KLa2AgTe4 [P2/m, #10] / derived from HSE06, and from the study of doping limits (r²SCAN+rVV10, against HSE06's band edges) / energy span from the hole-doping limit to the electron-doping limit: 0.54 eV
Zn4PSeSBr [I-4] / derived from HSE06, and from the study of doping limits (r²SCAN, against HSE06's band edges) / energy span from the hole-doping limit to the electron-doping limit: 0.60 eV
ZnIn8Al6SiP16 [P-4, #81] / derived from HSE06, and from the study of doping limits (r²SCAN+rVV10, against HSE06's band edges) / energy span from the hole-doping limit to the electron-doping limit: 0.40 eV
Mg8SbTe6I [Pmn21] / derived from HSE06, and from the study of doping limits (r²SCAN+rVV10, against HSE06's band edges) / energy span from the hole-doping limit to the electron-doping limit: 0.55 eV